{"formula": "NH₃-mediated hydrolytic B-O cleavage of B(OH)₂-OSi(OH)₃ (a cluster representing borosilicate glass) in water", "case": "extra explicit waters: 3, etchant: 1 M, mechanism: associative", "xc": "ωB97M-V/SMD//B3LYP-D4", "remark": "this method missed its lab check", "gas-phase electronic part of the Gibbs energy barrier at 25 °C [kJ/mol]": -46.0, "continuum solvation part of the Gibbs energy barrier at 25 °C [kJ/mol]": 18.4, "zero-point part of the Gibbs energy barrier at 25 °C [kJ/mol]": 10.3, "thermal enthalpy part of the Gibbs energy barrier at 25 °C [kJ/mol]": -3.5, "entropic (-TΔS) part of the Gibbs energy barrier at 25 °C [kJ/mol]": 61.6}
{"formula": "combined attack of H₃PO₄(aq) and H₃O⁺(aq) that cleaves the Si–N bond in silicon nitride modeled as the cluster Si(NHSiH₃)₃-NH₂", "case": "associative route in 1 M pre-associated etchant with 3 extra explicit solvent waters", "xc": "ωB97M-V/SMD//B3LYP-D4", "remark": "this method missed its lab check; ωB97M-V's Si-N barriers are far below those from measured etch rates", "gas-phase electronic part of the Gibbs energy barrier at 25 °C [kJ/mol]": 25.3, "continuum solvation part of the Gibbs energy barrier at 25 °C [kJ/mol]": 10.3, "zero-point part of the Gibbs energy barrier at 25 °C [kJ/mol]": -14.9, "thermal enthalpy part of the Gibbs energy barrier at 25 °C [kJ/mol]": 3.2, "entropic (-TΔS) part of the Gibbs energy barrier at 25 °C [kJ/mol]": -7.6}
{"formula": "breaking of the Si-O bond in a cluster model of SiO₂, Si(OH)₃-OSi(OH)₃, on reaction with OH⁻ in the aqueous phase", "case": "extra explicit waters: 2, etchant: 1 M, mechanism: associative", "xc": "ωB97M-V/SMD//B3LYP-D4", "remark": "this method missed its lab check", "gas-phase electronic part of the Gibbs energy barrier at 25 °C [kJ/mol]": 27.7, "continuum solvation part of the Gibbs energy barrier at 25 °C [kJ/mol]": 16.9, "zero-point part of the Gibbs energy barrier at 25 °C [kJ/mol]": -4.4, "thermal enthalpy part of the Gibbs energy barrier at 25 °C [kJ/mol]": -3.1, "entropic (-TΔS) part of the Gibbs energy barrier at 25 °C [kJ/mol]": 6.9}
{"formula": "the aqueous cleavage of the Si-H bond of Si(OSiH3)(SiH3)2-H (a cluster model of silicon's native oxide) by HF2⁻", "case": "3 further explicit waters, etchant at 1 mol/L, associative path", "xc": "ωB97M-V/SMD//B3LYP-D4", "remark": "this method missed its lab check; rough, as its top isn't a saddle", "gas-phase electronic part of the Gibbs energy barrier at 25 °C [kJ/mol]": 18.9, "continuum solvation part of the Gibbs energy barrier at 25 °C [kJ/mol]": 5.7, "zero-point part of the Gibbs energy barrier at 25 °C [kJ/mol]": 8.1, "thermal enthalpy part of the Gibbs energy barrier at 25 °C [kJ/mol]": 2.0, "entropic (-TΔS) part of the Gibbs energy barrier at 25 °C [kJ/mol]": 49.4}
{"formula": "the aqueous cleavage of the Si-Ge bond of Si(GeH3)(OH)2-GeH3 (a cluster model of SiGe) by water (helped by ethylenediamine)", "case": "3 further explicit waters, etchant at 1 mol/L, associative path", "xc": "ωB97M-V/SMD//B3LYP-D4", "remark": "this method missed its lab check; ωB97M-V's barriers for Ge and SiGe are far above those from measured etch rates", "gas-phase electronic part of the Gibbs energy barrier at 25 °C [kJ/mol]": -40.1, "continuum solvation part of the Gibbs energy barrier at 25 °C [kJ/mol]": 17.4, "zero-point part of the Gibbs energy barrier at 25 °C [kJ/mol]": 3.6, "thermal enthalpy part of the Gibbs energy barrier at 25 °C [kJ/mol]": -3.1, "entropic (-TΔS) part of the Gibbs energy barrier at 25 °C [kJ/mol]": 61.8}
{"formula": "In–N bond rupture by aqueous OH⁻ attack on the [In(OH)₃–NH₂]⁻ cluster used to model InN in alkali", "case": "explicit solvation by 3 extra waters, 1 molar etchant, hydrolytic mechanism", "xc": "ωB97M-V/SMD//B3LYP-D4", "remark": "this method missed its lab check; continuum solvation is poor at so high a charge; the metal has fewer neighbors than in many solids, so may react far more easily than its film; the metal may hold too few waters; ωB97M-V's barriers on metals are below measured ones", "gas-phase electronic part of the Gibbs energy barrier at 25 °C [kJ/mol]": 18.1, "continuum solvation part of the Gibbs energy barrier at 25 °C [kJ/mol]": 6.2, "zero-point part of the Gibbs energy barrier at 25 °C [kJ/mol]": -1.5, "thermal enthalpy part of the Gibbs energy barrier at 25 °C [kJ/mol]": -0.3, "entropic (-TΔS) part of the Gibbs energy barrier at 25 °C [kJ/mol]": -0.3}
{"formula": "the aqueous cleavage of the Ge-O bond of Ge(OH)3-OGe(OH)3 (a cluster model of GeO2) by H2O2 (keeping its O-O bond)", "case": "3 further explicit waters, etchant at 1 mol/L, associative path", "xc": "ωB97M-V/SMD//B3LYP-D4", "remark": "this method missed its lab check", "gas-phase electronic part of the Gibbs energy barrier at 25 °C [kJ/mol]": -94.2, "continuum solvation part of the Gibbs energy barrier at 25 °C [kJ/mol]": 62.1, "zero-point part of the Gibbs energy barrier at 25 °C [kJ/mol]": 14.6, "thermal enthalpy part of the Gibbs energy barrier at 25 °C [kJ/mol]": -7.3, "entropic (-TΔS) part of the Gibbs energy barrier at 25 °C [kJ/mol]": 72.0}
{"formula": "aqueous cleavage of the Si-O bond of Si(CH2Cl)(OH)2-OSiH3 (a cluster model of a low-k film or a silane's monolayer) by OH⁻", "case": "extra explicit waters: 3, etchant: 1 M, mechanism: associative", "xc": "ωB97M-V/SMD//B3LYP-D4", "remark": "this method missed its lab check", "gas-phase electronic part of the Gibbs energy barrier at 25 °C [kJ/mol]": 61.1, "continuum solvation part of the Gibbs energy barrier at 25 °C [kJ/mol]": -7.1, "zero-point part of the Gibbs energy barrier at 25 °C [kJ/mol]": -2.9, "thermal enthalpy part of the Gibbs energy barrier at 25 °C [kJ/mol]": -2.2, "entropic (-TΔS) part of the Gibbs energy barrier at 25 °C [kJ/mol]": 5.1}